Simulation summary

| compound | space group | system | functional | result |
|---|---|---|---|---|
| BeCdPb2As4 (beryllium cadmium lead arsenide) | I-42m, tetragonal | - | vdW-DF3-opt2 | density of states within about 0.4 eV of the Fermi level 0.182 states/eV per atom |
| ZrTi4VN6 | P1 | neutral N vacancy (next to 5 Ti and 1 V), 36-atom cell | GGA-PBEsol | density of states within about 0.4 eV of the Fermi level 0.450 states/eV per atom |
| MgSc2Ir | Fm-3m | (110) surface, 9.4 Å film | MACE-MPA-0 (machine-learned potential) | surface energy 1.07 J/m² |
| Ba3TiAl2O9 (barium titanium aluminum oxide) | P-3m1, trigonal | - | MACE-MPA-0 (machine-learned potential) | volume 12.6 Å³ per atom |